Computed values

bare Ru(0001) versus amorphous TiO2 with 4.1 OH per nm², initial uptake of tricarbonyl(trimethylenemethane)ruthenium after the inhibitor acetic acid (100 Pa; a layer with a one-molecule gap in each cell wherever it stays), precursor at 10 Pa by transition-state theory on r2SCAN+rVV10 (no better than guessing on published processes) (remark: this method missed its lab check on sticking probabilities; first steps on ideal surfaces, not a film's selectivity; one patch of a glass that a learned potential made; this approach missed its lab check on selectivity; uptake on Ru(0001) is rough) → base-10 logarithm of the uptake rate on Ru(0001) relative to TiO₂ at 150 °C -13.7
aqueous conversion of [Zn(C2H3N4)(H2O)5]⁺ (octahedral, singlet, ligand bound by 1 ring N) to [Zn(C2H4N4)(OH)(H2O)2]⁺ (tetrahedral, singlet, ligand bound by 1 ring N, protonated at ring N), balanced by liquid water; ligand, in any protonation state: 3-amino-1,2,4-triazole by LC-ωPBE-D3(BJ)/SMD//B3LYP-D4 with no outer waters (remark: not checked against measurements) → standard free energy change ΔG° at 25 °C -29.9 kJ mol⁻¹
SiCl₃ adsorbate on the silicon-terminated (111) face of TiSi₂ in the C54 structure by optB88-vdW//rev-vdW-DF2 (remark: the same calculation in rev-vdW-DF2 missed its lab check) → E_form (ref. HCl(g), SiH₄(g), H₂(g)) -3.35 eV
amorphous HfO₂ film surface with an areal OH density of 6.7/nm², reaction [C4H10O3P]H* + Hf(OtBu)4 → [C4H10O3P]Hf(OtBu)3* + tBuOH (Hf(OtBu)4 = tetrakis(tert-butoxo)hafnium) at a full inhibitor layer of butylphosphonic acid (bound by BuPO3H2 + OH* → PC4H10O3* + H2O; 3.3 per nm²), 1.19 nm² supercell by HSE06-D3(BJ)//r2SCAN+rVV10 (remark: not checked against measurements; one patch of a glass that a learned potential made) → TS energy relative to separated reactants 0.37 eV, ΔEr for forming the adsorbed products from the non-interacting reactants 0.16 eV, overall reaction energy, separated reactants to separated products 0.46 eV
am-InGaZnO₄ with a surface OH concentration of 6.9 per nm², adsorbed product of the step O-H* + O-ZnEt* → (O)2Zn* + C2H6 (earlier: ZnEt2 binds at O-H and loses Et as C2H6), adsorbed at a surface density of 0.86 × 10¹⁴ per cm² by r2SCAN on r2SCAN+rVV10 geometries (remark: one small patch, and a learned potential made the glass; the surface is metastable, as it has a lower form; the product may have lower forms) → adsorbate-induced vacuum level shift relative to the adsorbate-free surface 0.17 eV
palladium silicide [P6̄2m, #189], F diffusing interstitially by PBEsol on rescaled r2SCAN geometries (remark: not checked against measurements) → migration barrier for 3D diffusion without ZPE correction 2.05 eV, activation energy for three-dimensional migration including r2SCAN zero-point energy 2.05 eV
clean Cu(111) surface, reaction [C2H2O2]H* + RuO4 → [C2H2O2]ORuO2(OH)* at a full inhibitor layer of acetic acid (bound by AcOH → C2H3O2* + ½ H2; 6.7 per nm²), 1.48 nm² supercell by rev-vdW-DF2//r2SCAN+rVV10 (remark: not checked against measurements; from a constrained structure, not a true saddle) → TS energy relative to separated reactants -0.36 eV
α-AlF3 [R-3c], interstitial Mo, with the pure elements as reservoirs by hybrid DFT (HSE06) (remark: a lower state may be missing; a hybrid suits this metal reservoir poorly; not checked against measurements) → defect formation energy ΔHD,q (q = 0, EF = EV) 9.31 eV, defect formation energy ΔHD,q (q = -1, EF = EV) 17.96 eV, defect formation energy ΔHD,q (q = -2, EF = EV) 28.15 eV, defect formation energy ΔHD,q (q = -3, EF = EV) 38.58 eV
one gold atom on an unsupported, defect-free monolayer of InSe, at the highest point of the minimum-energy path through the sheet by r2SCAN+rVV10 (remark: the spin state depends on the k-mesh) → Hirshfeld-partitioned spin magnetization on Au 0.17 Bohr magnetons, total magnetic moment 1 Bohr magnetons
gaseous SiCl3OCH(CH3)2 by PBE0-D3(BJ) → shortest C-H bond length 1.090 Å, largest C-H bond distance 1.10 Å, C-C distance 1.51 Å, carbon-oxygen bond length 1.44 Å, silicon-oxygen bond length 1.60 Å, shortest Si-Cl bond length 2.020 Å
gaseous CoF(CO), name: carbonylfluorocobalt by ωB97M-V//ωB97X-D3(BJ) (remark: spin-contaminated) → E(anion, optimized) − E(anion, neutral geometry) -0.22 eV
a regular O atom near the interface of amorphous Al2O3 on amorphous InGaZn4O7, 1.4 Å into the amorphous InGaZn4O7 from interface 2, total charge +1, reaction: O-H → H on another O, sought towards the channel's middle by HSE06 + transition-state theory with a kT/h prefactor (remark: one path at one site in one model; not checked against measurements) → log10 k_−1 (k_−1 in s⁻¹, reverse step, ZPE-corrected) at 125 °C 6.0, log10 k_−1 (k_−1 in s⁻¹, reverse step, ZPE-corrected) at 400 °C 9.0
the gas-phase dissociation IrF(CO)2⁺ → IrF(CO) + CO⁺ by ωB97M-V//ωB97X-D3(BJ) (remark: not checked against measurements; includes a large, rough spin-orbit shift) → dissociation energy at 0 K 7.06 eV
OH⁻-mediated Si–N bond scission in the SiCN model cluster Si(CH₃)₃-NHSiH₃ in water, associative pathway, 3 additional explicit waters, etchant concentration 1 mol/L by r2SCAN-D4/SMD//B3LYP-D4 (remark: this method missed its lab check; ωB97M-V's Si-N barriers are far below those from measured etch rates) → Δ‡G at 25 °C (greatest increase from the reactants or any preceding local minimum) 86.1 kJ mol⁻¹, log10(k_Eyring/s⁻¹) per bond at 25 °C with 1 mol/L etchant -2.3
transition state in the aqueous cleavage of the Ge-Si bond of GeH2(SiH3)-SiH3 (a cluster model of SiGe) by HF with HCl, 3 further explicit waters, etchant at 1 mol/L, its parts already together, direct path with no adduct; at this point: Ge-F forms, Ge-Si breaks and 3 H transfers by ωB97M-V/SMD//B3LYP-D4 → Ge–Si(leaving group) Wiberg bond index 0.51, IAO partial charge of the central Ge 0.28 e, IAO charge q(Si) of the leaving atom 0.53 e, Wiberg bond index of the forming Ge–F bond 0.06
polar orthorhombic (Pca2_1) HfO₂, Si on 3.12% of cation sites, uncompensated O vacancies on 1.56% of O sites, fully relaxed, single Hf₃₁SiO₆₃ SQS by hybrid DFT (HSE06) (remark: not checked against measurements) → arithmetic mean of the Voigt and Reuss bulk moduli 204 GPa, shear modulus (Voigt–Reuss–Hill average) 107 GPa
amorphous In₂O₃ (a-In₂O₃), In atom (bonded to 5 O; to 6 O without the defect; 3.91 Å from the defect) at interstitial H (charge -1; as a hydroxyl; nearest metals In at 2.6 Å, In at 2.7 Å, In at 2.8 Å, In at 2.9 Å and In at 2.9 Å) by DFT (r2SCAN) (remark: such values missed their lab check, which had only other elements; a learned potential made the glass; it may ionize in a larger cell; metals trap two of the electrons, and in HSE06 such forms are almost never as stable as charge +1; includes a lasting rearrangement of the glass) → ¹¹⁵In C_Q 146 MHz, EFG asymmetry parameter η 0.23
gaseous Y2(C4H14NSi2)6 in the saturated vapor over solid Y2(C4H14NSi2)6 (C4H14NSi2 has SMILES C[SiH](C)[N-][SiH](C)C), P1̄ phase, molecular solid, 2 formula units in each primitive cell by rev-vdW-DF2 (remark: this method missed its lab check on differences between like compounds; melting and decomposition are ignored; this method overstates metal-organics' vapor pressures, on average over tenfold; this functional's sublimation energies depend on the pseudopotentials) → vapour-phase mole fraction at the temperature where the vapour pressure reaches 1 Torr 1.2e-07
L21 Pd₂HfAl, r2SCAN lattice parameters and atomic positions by r2SCAN + Boltzmann transport with a constant mean free path (remark: this method missed its lab check; the lattice has imaginary phonons at 295 K in one or more functionals; the bands' parts of the mean Hall coefficient nearly cancel, so unequal scattering could change even its sign) → low-field ordinary Hall constant at 295 K (positive if hole-like) 0.123 ×10⁻¹⁰ m³/C
HfO₂:Nd (Pca2₁, 6.25% cation-site substitution, 1.56% of O sites vacant for charge balance), zero stress, single Hf₃₀Nd₂O₆₃ SQS, single domain, axis 1 ∥ long axis, axis 3 ∥ P (fluorite reference) by DFT-PBEsol (remark: not checked against measurements) → C44 85 GPa, C55 79 GPa, C66 115 GPa
rock-salt-structured MgO with Mg-site Sr substitution (8 in 16 f.u.), single SQS, zero stress, space group P1, pseudocubic axes with a ≤ b ≤ c by PBEsol on r2SCAN+rVV10 geometries (remark: this method missed its lab check) → ε∞ along a 3.64, high-frequency dielectric constant along b 3.63, high-frequency relative permittivity parallel to the c axis 3.62
Mo(110) at a terrace loading of 8.0 F/nm², etch step *MoF4 + *F → MoF5(g) (the Mo is an adatom, and takes F from the terrace), 1.12 nm² surface cell by rev-vdW-DF2//r2SCAN+rVV10 (remark: not checked against measurements; its electronic state is in doubt; the product is barely a minimum) → reaction energy excluding product desorption 0.57 eV
gaseous WF(OH)⁻, quartet, anion of: fluoro(hydroxo)tungsten by B2GP-PLYP-D3(BJ)//ωB97X-D3(BJ) (remark: the doublet is spin-contaminated, so the true gap may differ much) → doublet–quartet electronic energy gap (ED − EQ) 0.30 eV
clean GaP(001)-2×4 with mixed dimers, reaction GaCl(g) → GaCl* (adsorption of a growth species), 2.36 nm² supercell by rev-vdW-DF2//r2SCAN+rVV10 (remark: not checked against measurements; a bond of the slab itself opens) → adsorption energy (negative if bound) -0.92 eV